Simulation summary

Within r2SCAN+rVV10, Tl3Y3HfS8 (R-3m) is found to have a field gradient Vzz (Tl) of -8.95 ×10²¹ V/m², a field gradient's asymmetry (Tl) of 0.09, a field gradient Vzz (Y) of 2.74 ×10²¹ V/m², a field gradient's asymmetry (Y) of 0.18, a field gradient Vzz (Hf) of 0.81 ×10²¹ V/m² and a field gradient's asymmetry (Hf) of 0.00.

Within r2SCAN+rVV10, KCsSeS (P3m1, #156) is found to have a field gradient Vzz (Cs) of -2.58 ×10²¹ V/m², a field gradient's asymmetry (Cs) of 0.00, a quadrupole coupling size (Cs) of 0.214 MHz, a highest NQR line (Cs) of 0.046 MHz, a field gradient Vzz (K) of 0.87 ×10²¹ V/m² and a field gradient's asymmetry (K) of 0.00.